Computed values

Q: What does optB88-vdW give for In<sub>2</sub>Al<sub>5</sub> (11-20) (space group R-3m, No. 166) (t<sub>film</sub> = 4.6 Å)?
A: The calculated band gap is 0.00 eV.

Q: What does GGA-PBEsol give for a slab model of the (0001) surface of Al<sub>2</sub>O<sub>3</sub> (t ≈ 13 Å, outermost Al atoms replaced with In)?
A: The electron affinity is 2.44 eV.

Task: estimate the GGA-PBE result for a neutral Te-on-S antisite (next to 3 Mo) in MoWS2Te2 (space group P3m1) (24-atom cell, from the pure elements) (remark: doubtful: it includes the strain energy of another functional's geometry).
Answer: formation energy 1.49 eV

Task: estimate the GGA-PBE result for a neutral V<sub>S</sub> center (site 4 of 4) in CsSb<sub>2</sub>S<sub>4</sub> (space group P-1, No. 2) (28-atom host supercell, chemical potentials taken from the elemental phases).
Answer: formation energy 1.21 eV

Task: estimate the GGA-PBEsol result for In<sub>2</sub>Ga<sub>2</sub>AlSb<sub>5</sub> (space group C222<sub>1</sub>, No. 20).
Answer: formation energy -0.08 eV per atom

Task: estimate the GGA-PBEsol result for RuPdGeSi (100) (space group P2<sub>1</sub>, No. 4) (t<sub>film</sub> = 14.4 Å).
Answer: surface energy 1.56 J/m²

Task: estimate the GGA-PBEsol result for a slab model of the (11-20) surface of CoPdNi (t ≈ 8 Å, outermost Pd atoms replaced with Fe).
Answer: net magnetic moment 1.26 μB per atom

Q: What does GGA-PBEsol give for the (010) surface of LiGaS2 (space group Pna21) (3.9 Å film)?
A: The surface energy is 0.50 J/m².